First-principles data

gas-phase dissociative electron attachment e⁻ + SeMePh → SePh⁻ + CH3; ωB97M-V//ωB97X-D3(BJ) (remark: not checked against measurements); thermochemical threshold energy at 0 K: 0.31 eV